## Gd2S3-type scandium sesquioxide, (100) facet, 11.2 Å film
mBEEF results
calculated smallest direct gap: 3.238 eV
expt.: bulk Sc2O3 (cubic, Ia-3): band gap = 6.0 eV